- fluorinated (-111) facet of m-HfO2 carrying 18.3 F per nm², one impact of a neutral 35 eV Ar atom, incident along the normal, aimed at a point 0.1 Å from the highest atom, which is F, on a line that passes 0.08 Å from F 1.8 Å above the top and 0.69 Å from Hf at the top, slab at 0 K: r2SCAN molecular dynamics (remark: not checked against measurements; one trajectory, not a mean) exit angle of the F ejected from the front (from the normal) 44 degrees, outgoing angle of the reflected argon atom with respect to the surface normal 43 deg, angle between the incident and final velocities of the scattered Ar 137 deg